Simulation summary

We ran the spin-polarised Bethe-Salpeter equation (on G0W0's levels from HSE06) on juangodoyite Na<sub>2</sub>CuC<sub>2</sub>O<sub>6</sub> and found that its lowest d-d exciton energy (BSE) is 1.42 eV.

We ran r2SCAN on hexagonal GaPtMn (space group P6<sub>3</sub>/mmc, hexagonal) and found that its E<sub>f</sub> is -0.66 eV atom⁻¹.